Calculations on a (0 0 1)-oriented surface of AlTiRu2 in No. 51 with RPBE yield an adsorption energy of whole CO in RPBE of -1.79 eV.
With RPBE, we obtain for a (11-22)-oriented surface of Mn5Si3B in No. 193 an adsorption energy of whole CO in RPBE of -1.48 eV.